compound & space group & system & functional & result \\
\hline
AgInOTe & P3m1 & in the unit cell of AgInOSe & LDA & density of states within about 0.2 eV of the Fermi level 0.449 states/eV per atom \\
Ni$_3$Cu$_5$ & P2/m & -1.5% (010) biaxial strain & revPBE & energy relative to the unstrained cell 4.654 meV/atom; mean in-plane stress, positive in tension -4.092 GPa \\
GeSi2O6 & C2 & -1.6% biaxial strain in the (001) plane & PBEsol & calculated smallest direct gap 4.862 eV \\
orthorhombic SrSnO$_3$ & Pnma & - & r²SCAN & energy of formation -2.52 eV per atom \\
ordered W$_{0.25}$Mo$_{0.75}$S$_2$ & Imm2 & +2.4% (010) biaxial strain & r²SCAN & hole mass (harmonic mean over directions) 0.591 m_e \\
Ni2PAsS2 & P21 & -1% biaxial strain in the (001) plane & PBE & longest distance from As to its first shell of neighbours 2.395 Å; strain normal to the (001) plane 0.666 % \\
Ni1 Pt1 Ru1 Si6 & P3m1 & - & PET-OMat-S (machine-learned potential) & bulk modulus 147 GPa \\
SrNi2As2 & I4/mmm & - & PBE & volume 18.4 Å³ per atom \\